With r2SCAN+rVV10, we obtain for a W(110) coating on NaTaO₃(010) a metal–substrate distance of 2.30 Å.
Calculations on Ir(100) on top of LiOH(001) with r2SCAN+rVV10 with HSE06 band edges (remark: this method failed a lab check: a barrier's change between two metals on one substrate) yield an n-type Schottky barrier of 2.84 eV and a p-type Schottky barrier of 3.35 eV.